1. monoclinic GaHg2AgSe3S (space group No. 8): PET-OMAD-S (machine-learned potential) bulk modulus B_0 54 GPa
2. half-Heusler CoTiAs: PET-OMat-S+D3(BJ) (machine-learned potential) bulk modulus B_0 174 GPa
3. rhombohedral Zn3Be2S3Te2 (space group No. 160): PET-MAD-S 1.6 (machine-learned potential) bulk modulus B_0 64 GPa
4. CdHgZn2Te4 (space group P-42m): PBE0 bulk modulus B_0 44 GPa